Task: estimate the r²SCAN+rVV10//rev-vdW-DF2 result for N(CH3)2 on Si-precovered (17.6 nm⁻²), Si-terminated C54-TiSi2(111) (1.36 nm² cell) (remark: the same calculation in rev-vdW-DF2 missed its lab check on clean surfaces; the surface itself rearranges; the layer rearranges into a lower form than its reference; the layer has a lower arrangement that the search missed; the search may have missed a lower arrangement of the layer).
Answer: formation energy w.r.t. CH4(g) + NH3(g) + H2(g) 0.81 eV and change in adsorption energy relative to the clean surface (positive = weaker binding) -0.33 eV

Task: estimate the harmonic transition-state theory on rev-vdW-DF2 result for the step in which adsorbed CH3C(C)C(CH3)CHO and adsorbed O react to give adsorbed CH3C(C)C(CH3)CO and adsorbed OH on Ru(10-15) (remark: this method missed its lab check on barriers).
Answer: log10 of the forward rate coefficient in s⁻¹ per surface site at 200 °C, for unit coverages of the reactants -5.8, log10 of the forward rate coefficient in s⁻¹ per surface site at 300 °C, for unit coverages of the reactants -2.5, log10 of the forward rate coefficient in s⁻¹ per surface site at 400 °C, for unit coverages of the reactants -0.1 and log10(k_rev/s⁻¹) at 300 °C, per site at unit coverages -3.3

Task: estimate the ωB97M-V//ωB97X-D3(BJ) result for CCl2BrI → CClBrI + Cl (gas phase) (remark: not checked against measurements).
Answer: bond dissociation energy D_0 2.91 eV

Task: estimate the HSE06 result for silver at an interstitial site (Ag_i) in monoclinic HfO2 (net spin 1 μB at charge +2 and 0 μB at charge +1).
Answer: configuration-coordinate difference ΔQ between the q = +2 and q = +1 equilibrium geometries 8.50 amu^½ Å and max. atomic displacement, +2/+1 0.73 Å

Q: What does PW6B95-D3(BJ)//ωB97X-D3(BJ) give for the gas-phase reaction SiCl3(CH2CH2CH3) + Si(OH)(OSiH3)3 → SiCl2(OH)(CH2CH2CH3) + SiCl(OSiH3)3 (second reactant: a molecular model of a lone silanol; surface modeled: silica) (remark: not checked against measurements; part of the path wasn't followed, so the barrier may be higher; a lower saddle may exist)?
A: The ΔH‡ (298 K, singlet path, vs. separated reactants) is 67.8 kJ mol⁻¹.

Q: What does HSE06 on r²SCAN geometries give for a Ga atom (bonded to 4 O at 1.84 to 1.89 Å) in amorphous In-Ga-Zn-O (In:Ga:Zn = 1:4:1) (defect-free, quenched sample 1) (remark: such values missed their lab check; a learned potential made the glass)?
A: The ⁷¹Ga quadrupole coupling constant (C_Q) is -7.5 MHz.

Task: estimate the DLPNO-CCSD(T)/CBS//B3LYP-D4 plus ωB97M-V/SMD solvation with no outer waters result for the aqueous conversion of [Cu(H2O)4]⁺ and C3H3NS into [Cu(C3H3NS)(H2O)3]⁺ and H2O (ligand, in any protonation state: thiazole) (remark: the same calculation in ωB97M-V/SMD missed its lab check; the method's mean absolute error on like measurements is 9.5 log units).
Answer: log10 of the complex formation constant at 25 °C 3.8

Q: What does scalar-relativistic r²SCAN give for a free pair of neutral carbon and arsenic atoms (lowest electronic state found, relative to the separate atoms) (remark: not checked against measurements)?
A: The interaction potential at an internuclear distance of 0.9 Å is 52.45 eV, the interaction potential at an internuclear distance of 1 Å is 30.38 eV, the interaction potential at an internuclear distance of 1.1 Å is 15.93 eV, the interaction potential at an internuclear distance of 1.2 Å is 6.735 eV, the interaction potential at an internuclear distance of 1.3 Å is 1.133 eV and the interaction potential at an internuclear distance of 1.4 Å is -2.084 eV.

Task: estimate the harmonic transition-state theory on optB88-vdW//rev-vdW-DF2 result for the splitting of Ta(CH3)2Cl2* into Ta(CH3)Cl2* and CH3* on the TaSi2(10-12) surface with silicon as the outermost layer (remark: the same calculation in rev-vdW-DF2 missed its lab check on barriers; the surface itself rearranges; the saddle has no imaginary mode on a rigid slab; the saddle is mainly another motion than the bond's breaking).
Answer: log10 of the forward rate coefficient in s⁻¹ at 200 °C 10.3, log10 of the forward rate coefficient in s⁻¹ at 300 °C 10.7, log10 of the forward rate coefficient in s⁻¹ at 400 °C 11.0 and log10(k_rev/s⁻¹) at 300 °C, per site at unit coverages -0.1

Task: estimate the HSE06 ΔSCF result for an added F atom (bonded to 1 Si at 1.63 Å and 1 Hf at 2.33 Å with an angle of 125°; 0.1 Å into the amorphous HfO2 from the interface) at an O vacancy with added F (charge +1; 0.1 Å into the amorphous HfO2 from the interface) in a stack of HfO2 on SiO2 (both amorphous) (remark: atoms' shifts narrowly missed their lab check; one small model of the interface).
Answer: F 1s core level to amorphous HfO2 VBM energy separation (calibrated to one measured peak) 685.33 eV

Task: estimate the r2SCAN result for rock salt Al0.67Sc0.33N with Ca on 6.25% of the cation sites and compensating vacancies on 2.08% of the N sites (stress-free, one quasi-random Al29Sc16Ca3N47 cell) (remark: the same calculation in r2SCAN+rVV10 missed its lab check).
Answer: relative energy (wurtzite phase = 0) 140.1 meV per formula unit

Q: What does ωB97M-V/C-PCM//B3LYP-D4 give for the cleavage of the SiHF-Si backbond by OH⁻ in water on an edge of the H-capped Si10 cage model of Si(100) (3 further explicit waters, etchant at 1 mol/L, associative path) (remark: this method missed its lab check; the change with temperature is unreliable; rough, as its top isn't a saddle)?
A: The log10 of the per-bond transition state theory rate in s⁻¹ at 80 °C in 1 M etchant is 5.6.

Task: estimate the B3LYP-D4/C-PCM with no outer waters result for the dication [Zr(O2)(H2O)6]²⁺ in water (distorted dodecahedral, singlet, ligand bound by 2 O; ligand, in any protonation state: peroxide).
Answer: highest harmonic vibrational frequency 3835 cm-1

Q: What does r²SCAN ΔSCF on r²SCAN+rVV10 geometries give for a surface Co atom (bonded to 9 Co, and to O of the adsorbate; 0.1 Å above the adsorbate-free surface's top heavy atom; one of 3 alike) beside reacted N2O (split into N2 (on Co) and O (on Co)) on bare Co(0001) (coverage 1.19 per nm²) (remark: other products may be lower; about the mean of a spin-split line)?
A: The Co 2p3/2 binding energy shift relative to the substrate peak is 0.03 eV, the initial-state component of the Co 2p3/2 binding energy shift with respect to the substrate line is 0.02 eV and the screening component of the substrate-referenced cobalt 2p3/2 binding-energy shift is 0.01 eV.

Task: estimate the HSE06 on r²SCAN geometries result for InGaZnO4 (R3m) containing 1.4×10²¹ cm⁻³ of Ge_In defects (11.1% of In sites) (crystal with Ga and Zn in separate layers, periodic array of neutral dopants, at the undoped r2SCAN lattice, no spin-orbit coupling) (remark: not checked against measurements).
Answer: height of the Fermi level above the conduction band bottom for rigid-band doping of the pure crystal to the same free-electron density 1.329 eV and N(E_F) of the undoped host with rigid bands filled to the same electron concentration 2e+21 per eV per cm³

Q: What does CCSD(T)//ωB97X-D3(BJ) give for gaseous TaMe4 (name: tetramethyltantalum) (remark: not checked against measurements)?
A: The anion vertical detachment energy is 0.48 eV.

Task: estimate the transition-state theory on r²SCAN+rVV10 result for the reaction [C4H3S]* + Ru(tmm)(CO)3 → [C4H3S]Ru(tmm)(CO)2* + CO (Ru(tmm)(CO)3 = tricarbonyl(trimethylenemethane)ruthenium) at a full inhibitor layer of thiophene (bound by thiophene → C4H3S* + ½ H2; 3.9 per nm²), less one molecule per cell, on bare TiN(100) (1.78 nm² cell, gas at 10 Pa) (remark: not checked against measurements; an unconfirmed saddle; other bonds change too; with estimated vibrations).
Answer: log10(net TOF / s⁻¹) at 150 °C, without competing reactions -12.8, log10(net TOF / s⁻¹) at 250 °C, without competing reactions -9.4 and log10(net TOF / s⁻¹) at 350 °C, without competing reactions -7.9

Q: What does r2SCAN give for the Σ3 (111)[1-10] symmetric tilt grain boundary in rock-salt TiC (remark: not checked against measurements)?
A: The GBE is 1.015 J/m2 and the excess volume divided by interface area, δV is -0.02 Å.

Q: What does rev-vdW-DF2//r²SCAN+rVV10 give for the reaction O(surface) + 2 HF(g) → 2 F(surface) + H2O(g) on fluorinated bixbyite In2O3(111), with 3.4 bridging F per nm², after replacing 0.6 O per nm² by 2 F each (1.78 nm² cell) (remark: not checked against measurements)?
A: The coverage-averaged reaction energy, 0 → this coverage is -1.29 eV.

Task: estimate the HSE06 on r²SCAN geometries result for an In atom (bonded to 6 O and 1 H; to 6 O without the defect; 2.32 Å from the defect) at interstitial H (charge -1; as H on metal; nearest metals Ga at 1.5 Å, In at 2.3 Å, In at 2.9 Å, In at 3.1 Å and In at 3.3 Å) in amorphous In-Ga-Zn-O (In:Ga:Zn = 2:1:1) (remark: such values missed their lab check, which had only other elements; a learned potential made the glass; usually not the lowest form at this charge; includes a lasting rearrangement of the glass).
Answer: ¹¹⁵In NQCC (C_Q) 177 MHz

Q: What does optB88-vdW//rev-vdW-DF2 give for H transfer from adsorbed cyclo[CH2CH2CHCHCH] to the Pt(111) surface to form adsorbed cyclopentadiene (remark: not checked against measurements)?
A: The reaction energy at infinite separation of the adsorbed species is -0.10 eV.

Task: estimate the r²SCAN + T-matrix and Boltzmann transport result for aluminum at an interstitial site (Al_i) in zinc-blende GaAs (charge +1, no free-carrier scattering, 1e20 defects/cm³) (remark: this method missed its lab check on dopants that give free carriers; the defect's scattering is probably a little low).
Answer: κ_lat(200 K) 31.0 W m-1 K-1, κ_lat(400 K) 17.9 W m-1 K-1 and κ_lat(600 K) 12.7 W m-1 K-1

Task: estimate the B3LYP-D4/C-PCM result for the second transition state in the aqueous cleavage of the Si-N bond of Si(NHSiH3)(NH2)2-NHSiH3 (a cluster model of silicon nitride) by acid hydrolysis with H3O⁺ (3 further explicit waters, etchant at 1 mol/L, associative path; at this point: 3 H transfers).
Answer: r(Si–N_leaving) 1.739 Å and imag. freq. (abs. value) 414 cm-1

Task: estimate the optB88-vdW//rev-vdW-DF2 result for the step in which adsorbed Ni(CH2CHCH2)2 and adsorbed O react to give adsorbed Ni(CH2CHCH2)(CH2CHCH) and adsorbed OH on Ni(111) (remark: the same calculation in rev-vdW-DF2 missed its lab check).
Answer: activation energy E_a (reference: reactants adsorbed separately) 1.09 eV

Task: estimate the HSE06-D3(BJ)//r²SCAN+rVV10 with a CCSD(T) cluster correction result for the reaction O-SiH2(NEt2)* + NH2 → O-SiH(NEt2)* + NH3 (hydrogen abstraction by a radical; following O-H* + SiH2(NEt2)2 → O-SiH2(NEt2)* + HNEt2; the grafted Si is bonded to one O of the surface) on hydroxylated α-cristobalite SiO2(101) (single silanols, 4.9 OH/nm²) (1.63 nm² cell) (remark: not checked against measurements).
Answer: net energy change from isolated reactants to isolated products -0.66 eV, E(adsorbed products before desorption) − E(separated reactants) -1.19 eV and desorption energy of the gas-phase product 0.53 eV

Q: What does harmonic transition-state theory on RPBE//rev-vdW-DF2 give for the reaction CCHC* → CCC* + H* on Al-terminated Al3Ti(110)?
A: The log10 of the forward rate coefficient in s⁻¹ at 200 °C is -1.4, the log10 of the forward rate coefficient in s⁻¹ at 300 °C is 1.2, the log10 of the forward rate coefficient in s⁻¹ at 400 °C is 3.0 and the log10(k_rev/s⁻¹) at 300 °C, per site at unit coverages is 0.0.

Task: estimate the HSE06 result for hydrogen interstitial (H_i) in a-In-Ga-Zn-O with In:Ga:Zn = 2:1:2 (mean over 6 sites with 2 In + 1 Zn around the hydroxyl's O, Fermi level at the conduction band minimum, against ½H2) (remark: a learned potential made the glass; not checked against measurements).
Answer: energy required to form the defect in charge state +1 -1.05 eV

Q: What does HSE06 on r²SCAN+rVV10 geometries give for a 180° domain wall on the (010) plane of Pca2_1 Hf0.917La0.042Ta0.042O2 (with the tetragonal pattern kept and the polar layers in register, one random arrangement of 216 sites) (remark: not checked against measurements; a layer may have turned towards the monoclinic phase)?
A: The domain wall energy per unit area is 283 mJ/m².

Q: What does rev-vdW-DF2 give for CH2CHC adsorbed on Si-terminated hexagonal MoSi2(10-11) (remark: this method missed its lab check)?
A: The formation energy (reference species: CH4(g), H2(g)) is 3.00 eV.

Q: What does r²SCAN+rVV10 give for the 8-formula-unit anatase TiO2 cell containing 1 Sc_Ti and 1 F_O (lowest arrangement found, stress-free, space group Cmm2) (remark: not checked against measurements)?
A: The ECN of Sc is 5.8, the max. Sc displacement from ideal site is 0.04 Å, the max. O displacement from ideal site is 0.21 Å and the max. F displacement from ideal site is 0.34 Å.

Q: What does r²SCAN+rVV10//rev-vdW-DF2 give for detachment of acac from SiH in SiHOC(CH3)(CHC(CH3)(O))* on Mo(321), with both fragments remaining adsorbed (acac: acetylacetonate) (remark: the same calculation in rev-vdW-DF2 missed its lab check; no saddle, as the path falls straight to the products)?
A: The forward barrier on the proposed reaction coordinate, measured from the adsorbed reactant is 0.10 eV.

Q: What does r2SCAN give for an In atom (bonded to 5 O and 1 H; to 6 O without the defect; 1.96 Å from the defect) at interstitial H (charge -1; as H on metal; nearest metals In at 1.9 Å, In at 2.0 Å, Ga at 2.6 Å, In at 2.9 Å and Ga at 3.4 Å) in amorphous indium-gallium oxide (1:1 In:Ga) (remark: such values missed their lab check, which had only other elements; a learned potential made the glass; usually not the lowest form at this charge; includes a lasting rearrangement of the glass)?
A: The ¹¹⁵In NQCC (C_Q) is 137 MHz and the asymmetry parameter η of the electric field gradient tensor is 0.33.